Simulation summary

r2SCAN+rVV10 predicts that the (001) surface of In2GeTe4 (I-42m) (ending in half a plane of Ge over 2 Te) has an outward displacement of the outermost Ge atoms relative to the slab centre of -0.10 Å.